Computed values

NaScCuAgCl6 (R3) | DFT-LDA | effective mass of electrons: 2.30 m0